Calculated properties

amorphous Si<sub>3</sub>N<sub>4</sub> slab bearing 4.3 NH<sub>2</sub> and 4.3 NH per square nanometer of surface, etch step (*N)3Si(NH2) + HF(g) → (*N)3SiF + NH3(g) (HF replacing NH2, with a neighbouring group of the surface as the proton's relay), Si site, reactant r(Si-N) = 1.73, 1.73, 1.79, 1.79 Å, rupture of the 1.73 Å bond, A<sub>cell</sub> = 1.16 nm² by r2SCAN+rVV10 (remark: its edge-sharing tetrahedra may be unusually reactive; one patch of a glass that a learned potential made; one site of one small amorphous model; the surface is metastable, as it has a lower form) => zero-point correction to the reaction energy (from the separated reactants to the separated products) 0.04 eV
clean Ta(110), reaction F* + SiF3* → SiF4 (ligand's removal by a reducing agent's fragment; following SiF4 → SiF3* + F*; the grafted Si is bonded to three Ta of the surface), 1.23 nm² surface cell by r2SCAN+rVV10 (remark: other bonds change too) => zero-point correction to the reaction energy (to the separated products) 0.04 eV
(110) face of GaAs with no preadsorbed species, etch step F2(g) → F (on 1 As) + F (on 1 Ga) (F2 breaking its F-F bond), 1.35 nm² surface cell by r2SCAN+rVV10 => zero-point correction to the reaction energy (from the separated reactants to the product) 0.04 eV
amorphous-phase MgSiO<sub>3</sub>, reaction Si-O + HBr → Si-Br + H-O of one molecule with one Si-O bond, reaction at Si in 4-fold O coordination, cleaving a representative 1.62 Å bond to O that is linked to 1 Si and 2 Mg at 100° and 141° to the cleaved bond by r2SCAN+rVV10 (remark: a learned potential made the glass; other bonds change too; the molecule falls apart with no barrier; the attacked bond doesn't fully break; includes a lasting rearrangement of the glass) => zero-point correction to the reaction energy (from the free gas and the empty glass) 0.15 eV
Si(100)-(2×1):F with one F on each dimer atom, etch step (*Si)2SiF2 + Br(g) → (*Si)SiBrF2 + *Si• (Br• breaking the Si-Si back bond; once the site has reacted with 1 F2), 1.18 nm² surface cell by r2SCAN+rVV10 (remark: the path was followed in a higher electronic state; without the halogen atom's spin-orbit coupling) => zero-point correction to the reaction energy (from the separated reactants to the product) 0.02 eV
Si<sub>0.5</sub>Ge<sub>0.5</sub>(100)-(2×1), with one H on each dimer atom, etch step H(g) → H (on its neighbour Si), with the surface's Ge-Si parted (the first reaction of H• near the Ge-Si dimer bond of (*Si)2(*SiH)GeH), near the site: one Si atom starts bonded to H at 1.49, Ge at 2.38, Ge at 2.39, Ge at 2.44 Å, 1.22 nm² cell by r2SCAN+rVV10 (remark: one random arrangement of the alloy) => zero-point correction to the reaction energy (from the separated reactants to the product) 0.20 eV
clean monoclinic HfO<sub>2</sub>(-111) surface, etch step *HfCl + HCl(g) → *HfCl-Cl + H (on 1 O), where Cl is shared with Hf (HCl splitting its H-Cl bond; once the site has reacted with 1 HCl), 1.31 nm² surface cell by r2SCAN+rVV10 (remark: other bonds change too; the product isn't quite the equation's) => zero-point correction to the reaction energy (from the separated reactants to the product) 0.14 eV
otherwise clean GaN(11-20), reaction Cl* + H* → HCl(g) (recombinative desorption) at two bonded surface atoms (Ga-Cl and N-H), 1.14 nm² cell by r2SCAN+rVV10 (remark: other bonds change too) => zero-point correction to the reaction energy (to the separated products) -0.16 eV
amorphous-phase InGaZnO<sub>4</sub>, reaction In-O + HCl → In-Cl + H-O of one molecule with one In-O bond, site: one bond selected for low TS energy, length: 2.12 Å, attacked In neighbours: 6 O, leaving O neighbours: 1 Zn + 2 In, angles to the bond at O: 116°, 138° by r2SCAN+rVV10 (remark: a learned potential made the glass; other bonds change too; the molecule falls apart with no barrier) => zero-point correction to the reaction energy (from the free gas and the empty glass) 0.17 eV
SnF<sub>4</sub>(001) surface, ligand transfer F* + Sn(acac)2 → acac* + SnF(acac), which hands acac to a top Sn atom (originally bonded to 6 F), 1.65 nm² surface cell by r2SCAN+rVV10 => zero-point correction to the reaction energy (from the separated reactants to the separated products) 0.01 eV
fluorinated α-Al<sub>2</sub>O<sub>3</sub>(0001) with 5.1 terminal and 5.1 bridging F per nm², etch step *AlF2 + *O + HF(g) + H2O(g) → *AlF2-F + *O-H + H2O(g) (HF splitting its H-F bond over AlF2 and O, with H2O as the proton's relay), 1.37 nm² surface cell by r2SCAN+rVV10 (remark: other bonds change too; the product isn't quite the equation's) => zero-point correction to the reaction energy (from the separated reactants to the separated products) 0.12 eV